Within r2SCAN+U, Li$_{15}$CuNi$_4$P$_8$O$_{32}$ (No. 1) is found to have an enthalpy of formation of -2.38 eV per atom.
Within r2SCAN, Ga$_{16}$Pt$_{16}$Ta$_{15}$Ti (No. 217) is found to have an enthalpy of formation of -0.69 eV per atom.
Au$_4$Ta$_5$C$_3$ (No. 166) was studied in r2SCAN, where its density equals 16.31 g/cc, its E$_{hull}$ (compound itself excluded from the hull) equals 35 meV/atom, its atomisation energy per atom equals 6.79 eV per atom and its DOS(E$_F$) equals 0.56 per eV per atom.
In2Ga2O3(AsO4)2 (P321) was studied in HSE06, where its computed minimum direct band gap equals 2.90 eV and its computed electronic band gap E$_g$ with SOC included equals 2.72 eV.
Within PBEsol, Ni$_7$Na$_4$O$_{16}$ (No. 2) is found to have a total magnetic moment per atom of 0.00 μB per atom.
PdK$_2$P$_2$ (No. 63) was studied in HSE06, where its computed VBM–CBM gap equals 1.78 eV.
Within r2SCAN, the (010) surface of Rb2SnF4 (Pnma) is found to have a semilocal ionization energy of 4.17 eV and a χ (semilocal DFT) of 1.84 eV.
Within r2SCAN, Tb4MgNi (F-43m) is found to have a bulk modulus K of 52 GPa.